Q: What does PBEsol give for Si lattice sites left vacant at random in tantalum silicide (TaSi<sub>2</sub>) (P6<sub>2</sub>22, No. 180) (12.2 per 100 lattice sites, or 18% of the Si sites)?
A: The typical distance from Ta to the nearest Ta is 3.12 Å, the typical distance from Ta to the nearest Si is 2.56 Å and the typical distance from Si to the nearest Si is 2.51 Å.